Compound, System, Method, Remark, Result
low-density a-InGaZnO4 (ρ = 5.24 g/cm³), "O atom (bonded to 3 In at 2.05 to 2.12 Å), defect-free quenched configuration #5", HSE06 on r2SCAN geometries, such values missed their lab check; a learned potential made the glass, C_Q(¹⁷O) 2.88 MHz
non-crystalline In–Ga–Zn oxide with [In]:[Ga]:[Zn] = 3:1:1, "O atom (bonded to 3 In; 2.64 Å from the defect) at an O vacancy holding two H (charge 0; as two H on metals; the missing O was bonded to 3 In; nearest metals In at 2.0 Å, In at 2.2 Å, In at 2.5 Å, Zn at 2.6 Å and In at 3.6 Å)", LAK on r2SCAN geometries, such values missed their lab check; a learned potential made the glass, C_Q(¹⁷O) 4.69 MHz
amorphous In-Ga-Zn oxide (In:Ga:Zn = 1:2:1), "O atom (bonded to 1 In, 1 Ga and 2 Zn; to 1 Ga and 2 Zn without the defect; 3.64 Å from the defect) at interstitial H (charge +1; as a hydroxyl; nearest metals Zn at 2.4 Å, In at 2.6 Å, In at 2.6 Å, Ga at 2.9 Å and Ga at 3.0 Å)", r2SCAN meta-GGA, such values missed their lab check; a learned potential made the glass, C_Q(¹⁷O) 3.65 MHz; electric field gradient asymmetry parameter 0.72
non-crystalline In–Ga–Zn oxide with [In]:[Ga]:[Zn] = 4:2:3, "O atom (bonded to 2 In and 1 Zn; 2.88 Å from the defect) at interstitial H (charge -1; as a hydroxyl; nearest metals Ga at 2.4 Å, Zn at 2.5 Å, Ga at 2.8 Å, Ga at 2.9 Å and In at 3.0 Å)", r2SCAN meta-GGA, "such values missed their lab check; a learned potential made the glass; it may ionize in a larger cell; metals trap two of the electrons, and in HSE06 such forms are almost never as stable as charge +1; includes a lasting rearrangement of the glass", C_Q(¹⁷O) 5.80 MHz; electric field gradient asymmetry parameter 0.78
non-crystalline In–Ga–Zn oxide with [In]:[Ga]:[Zn] = 2:1:2, "O atom (of a hydroxyl; neighbours Ga at 1.96 Å (which has 5 O), In at 2.25 Å (6 O), In at 2.43 Å (5 O); H at 0.991 Å; 0.99 Å from the defect) at interstitial H (charge -1; as a hydroxyl; nearest metals Ga at 2.3 Å, In at 2.4 Å, In at 2.6 Å, Zn at 2.7 Å and In at 2.9 Å)", r2SCAN meta-GGA, "such values missed their lab check; a learned potential made the glass; metals trap two of the electrons, and in HSE06 such forms are almost never as stable as charge +1", C_Q(¹⁷O) -4.84 MHz; electric field gradient asymmetry parameter 0.73
amorphous In-Ga-Zn oxide (In:Ga:Zn = 2:1:1), "O atom (bonded to 2 In and 1 Ga; 3.77 Å from the defect) at interstitial H (charge -1; as a hydroxyl; nearest metals Ga at 2.4 Å, In at 2.5 Å, In at 2.6 Å, Zn at 2.7 Å and In at 3.0 Å)", r2SCAN meta-GGA, "such values missed their lab check; a learned potential made the glass; it may ionize in a larger cell; metals trap two of the electrons, and in HSE06 such forms are almost never as stable as charge +1", C_Q(¹⁷O) 4.02 MHz; electric field gradient asymmetry parameter 0.58
am-In2O3, "O atom (bonded to 3 In at 2.06 to 2.23 Å), defect-free quenched configuration #4", r2SCAN with semicore states, such values missed their lab check; a learned potential made the glass, C_Q(¹⁷O) 5.56 MHz
amorphous Ga-Zn oxide (Ga:Zn = 5:1), "O atom (bonded to 3 Ga; 3.62 Å from the defect) at an O vacancy (charge +2; the missing O was bonded to 4 Ga; nearest metals Ga at 1.9 Å, Ga at 2.1 Å, Ga at 2.2 Å, Ga at 2.4 Å and Ga at 3.6 Å)", HSE06 on r2SCAN geometries, such values missed their lab check; a learned potential made the glass, C_Q(¹⁷O) 5.93 MHz
amorphous In-Ga-Zn oxide (In:Ga:Zn = 1:3:2), "O atom (bonded to 1 In, 2 Ga and 1 Zn; 3.66 Å from the defect) at interstitial H (charge +1; as a hydroxyl; nearest metals Ga at 2.4 Å, Zn at 2.5 Å, Zn at 2.8 Å, Zn at 2.9 Å and Zn at 2.9 Å)", r2SCAN meta-GGA, such values missed their lab check; a learned potential made the glass, C_Q(¹⁷O) 2.91 MHz; electric field gradient asymmetry parameter 0.57
non-crystalline In–Ga–Zn oxide with [In]:[Ga]:[Zn] = 5:1:3, "O atom (bonded to 3 In and 1 Zn; 3.81 Å from the defect) at interstitial H (charge +1; as a hydroxyl; nearest metals Zn at 2.2 Å, Ga at 2.5 Å, In at 2.7 Å, In at 2.7 Å and In at 2.7 Å)", r2SCAN meta-GGA, such values missed their lab check; a learned potential made the glass; the structure isn't a minimum in HSE06, C_Q(¹⁷O) -1.50 MHz; electric field gradient asymmetry parameter 0.67
non-crystalline In–Ga–Zn oxide with [In]:[Ga]:[Zn] = 5:1:6, "O atom (bonded to 2 In and 2 Zn; 2.68 Å from the defect) at an O vacancy holding two H (charge 0; as two H on metals; the missing O was bonded to 2 In and 1 Ga; nearest metals Ga at 1.8 Å, In at 2.1 Å, Zn at 3.0 Å, In at 3.2 Å and Zn at 3.4 Å)", LAK on r2SCAN geometries, such values missed their lab check; a learned potential made the glass; includes a lasting rearrangement of the glass, C_Q(¹⁷O) -2.31 MHz
amorphous indium zinc oxide with an atomic In:Zn ratio of 1:3, "O atom (bonded to 2 In and 2 Zn; to 3 In and 2 Zn without the defect; 2.88 Å from the defect) at an O vacancy (charge 0; the missing O was bonded to 1 In and 3 Zn; nearest metals Zn at 1.7 Å, Zn at 1.9 Å, In at 2.2 Å, Zn at 2.4 Å and Zn at 3.1 Å)", LAK on r2SCAN geometries, such values missed their lab check; a learned potential made the glass; it may ionize in a larger cell, C_Q(¹⁷O) 1.19 MHz
am-Ga2O3, "O atom (bonded to 3 Ga; 3.39 Å from the defect) at interstitial H (charge -1; as a hydroxyl; nearest metals Ga at 2.5 Å, Ga at 2.5 Å, Ga at 2.8 Å, Ga at 3.0 Å and Ga at 3.0 Å)", HSE06 on r2SCAN geometries, "such values missed their lab check; a learned potential made the glass; metals trap two of the electrons, and in HSE06 such forms are almost never as stable as charge +1; includes a lasting rearrangement of the glass", C_Q(¹⁷O) 4.16 MHz
amorphous In-Ga oxide (In:Ga = 1:5), "O atom (bonded to 3 Ga; 3.47 Å from the defect) at an O vacancy (charge +2; the missing O was bonded to 3 Ga; nearest metals Ga at 1.7 Å, Ga at 2.1 Å, Ga at 2.2 Å, Ga at 2.4 Å and Ga at 3.2 Å)", LAK on r2SCAN geometries, such values missed their lab check; a learned potential made the glass, C_Q(¹⁷O) 4.51 MHz
amorphous indium gallium oxide with an atomic In:Ga ratio of 3:1, "O atom (bonded to 2 In and 1 Ga; 3.51 Å from the defect) at an O vacancy holding one H (charge -1; as H on metal; the missing O was bonded to 2 In and 1 Ga; nearest metals In at 2.0 Å, In at 2.0 Å, In at 3.4 Å, In at 3.4 Å and In at 3.5 Å)", r2SCAN meta-GGA, "such values missed their lab check; a learned potential made the glass; metals trap two of the electrons, and in HSE06 such forms are almost never as stable as charge +1", C_Q(¹⁷O) 5.04 MHz; electric field gradient asymmetry parameter 0.29
amorphous indium zinc oxide with an atomic In:Zn ratio of 2:1, "O atom (bonded to 3 In and 1 Zn at 2.09 to 2.22 Å), defect-free quenched configuration #2", LAK on r2SCAN geometries, such values missed their lab check; a learned potential made the glass, C_Q(¹⁷O) 1.16 MHz
amorphous In-Ga oxide (In:Ga = 1:1), "O atom (bonded to 2 In and 1 Ga; 3.28 Å from the defect) at interstitial H (charge -1; as H on metal; nearest metals In at 1.8 Å, Ga at 2.7 Å, In at 2.8 Å, Ga at 2.9 Å and Ga at 3.1 Å)", HSE06 on r2SCAN geometries, such values missed their lab check; a learned potential made the glass; usually not the lowest form at this charge, C_Q(¹⁷O) 5.99 MHz
non-crystalline In–Ga–Zn oxide with [In]:[Ga]:[Zn] = 1:3:6, "O atom (bonded to 1 Ga and 2 Zn; to 1 Ga and 3 Zn without the defect; 2.84 Å from the defect) at an O vacancy (charge +2; the missing O was bonded to 2 Ga and 2 Zn; nearest metals Zn at 2.4 Å, Ga at 2.4 Å, Zn at 2.5 Å, Ga at 3.0 Å and Zn at 3.1 Å)", LAK on r2SCAN geometries, such values missed their lab check; a learned potential made the glass, C_Q(¹⁷O) 5.98 MHz
non-crystalline In–Ga–Zn oxide with [In]:[Ga]:[Zn] = 4:1:1, "O atom (bonded to 4 In at 2.15 to 2.39 Å), defect-free quenched configuration #4", LAK on r2SCAN geometries, such values missed their lab check; a learned potential made the glass, C_Q(¹⁷O) 2.58 MHz
non-crystalline In–Ga–Zn oxide with [In]:[Ga]:[Zn] = 1:1:4, "O atom (bonded to 1 In, 2 Ga and 1 Zn; 2.70 Å from the defect) at interstitial H (charge -1; as H on metal; nearest metals Zn at 1.7 Å, In at 1.8 Å, Zn at 2.6 Å, Ga at 3.2 Å and Zn at 3.2 Å)", HSE06 on r2SCAN geometries, such values missed their lab check; a learned potential made the glass; usually not the lowest form at this charge, C_Q(¹⁷O) 1.03 MHz
non-crystalline In–Ga–Zn oxide with [In]:[Ga]:[Zn] = 1:1:2, "O atom (bonded to 2 In and 2 Zn at 1.97 to 2.18 Å), defect-free quenched configuration #1", r2SCAN with semicore states, such values missed their lab check; a learned potential made the glass, C_Q(¹⁷O) -1.21 MHz
non-crystalline In–Ga–Zn oxide with [In]:[Ga]:[Zn] = 3:1:2, "O atom (bonded to 2 In and 2 Zn; 3.61 Å from the defect) at an O vacancy (charge +2; the missing O was bonded to 2 In and 2 Zn; nearest metals Zn at 1.9 Å, In at 2.2 Å, In at 2.3 Å, Zn at 2.5 Å and In at 3.6 Å)", LAK on r2SCAN geometries, such values missed their lab check; a learned potential made the glass, C_Q(¹⁷O) -2.83 MHz
non-crystalline In–Ga–Zn oxide with [In]:[Ga]:[Zn] = 1:4:1, "O atom (bonded to 2 In and 1 Ga; 2.65 Å from the defect) at an O vacancy (charge +2; the missing O was bonded to 1 In and 2 Ga; nearest metals In at 2.2 Å, Ga at 2.7 Å, Ga at 2.8 Å, In at 3.3 Å and Ga at 3.5 Å)", LAK on r2SCAN geometries, such values missed their lab check; a learned potential made the glass, C_Q(¹⁷O) 5.00 MHz
amorphous In-Ga-Zn oxide (In:Ga:Zn = 2:1:3), "O atom (bonded to 2 In and 2 Zn; 2.66 Å from the defect) at an O vacancy (charge +2; the missing O was bonded to 1 In, 1 Ga and 2 Zn; nearest metals Zn at 2.1 Å, Zn at 2.2 Å, In at 2.4 Å, Ga at 2.5 Å and In at 3.0 Å)", r2SCAN meta-GGA, such values missed their lab check; a learned potential made the glass, C_Q(¹⁷O) -2.67 MHz; electric field gradient asymmetry parameter 0.64